With PBEsol, we obtain for Zr6OsPd2 (P-62m) a density of 8.94 g/cc and a density of states at the Fermi energy of 1.02 per eV per atom.

Calculations on tetragonal bismuth oxyselenide (I4/mmm) with r²SCAN+rVV10 yield a density of 9.58 g/cc, an energy above the convex hull of competing phases of -70 meV per atom and an E_coh of 3.81 eV/atom.

With r2SCAN, we obtain for cubic BiPtSe (P213) a density of 11.66 g/cc, an energy above the convex hull of competing phases of -22 meV per atom, an E_coh of 3.89 eV/atom and a density of states at the Fermi energy of 0.47 per eV per atom.

Calculations on orthorhombic RbMn4AsS3 (Amm2) with HSE06 yield a computed E_g (direct) of 2.21 eV.

With r²SCAN+U, we obtain for tetragonal CsMnCrF6 (P4122) a maximum magnetic moment on an individual atom of 4.17 Bohr magnetons, a μ_0M_s of 0.00 T and an E(lowest non-FM order) − E(FM) of -4 meV per magnetic atom.

With r²SCAN+rVV10, we obtain for tetragonal PbEu2SnTe4 (P4/mmm) a formation energy from the elements of -1.17 eV/atom.

With r2SCAN, we obtain for monoclinic LaBe2H7 (P21) a density of 2.68 g/cc and an E_coh of 3.09 eV/atom.

Calculations on As4S7 (P-1) with r²SCAN+D4 yield a magnetic moment of 0.00 μB/atom.

With r2SCAN, we obtain for monoclinic LiBe5H11 (P21/c) a formation energy from the elements of -0.13 eV/atom.

With HSE06, we obtain for tetragonal CaLaAlO4 (I4mm) a computed E_g (direct) of 4.93 eV.

Calculations on Li3Ga3Se4S2 (C2) with PBE yield a density of 3.72 g/cc, an energy above the convex hull of competing phases of 12 meV per atom and an E_coh of 3.39 eV/atom.

Calculations on alpha-NaFeO2-type SrHfN2 (R-3m) with PBE yield a magnetic moment of 0.00 μB/atom.

Calculations on orthorhombic Na4Ca4La2O9 (Cmmm) (ion: Na, by: vacancy, directions: 1) with r²SCAN (on a learned potential's structures, which DFT didn't relax again where its forces were small, with any size correction from that potential's own relaxations) yield a Na migration energy E_m (vacancy mechanism) of 0.77 eV.

Calculations on beta-KSbP2Se6 (P21) with PBE yield a density of 3.86 g/cc, an energy above the convex hull of competing phases of -20 meV per atom and an E_coh of 3.00 eV/atom.

Calculations on trigonal BiAu3I6 (P312) with r²SCAN+rVV10 yield a density of 7.00 g/cc and an E_coh of 2.46 eV/atom.

Calculations on hexagonal Na5Li(O2)3 (P-62m) with HSE06 yield a computed E_g (direct) of 3.79 eV.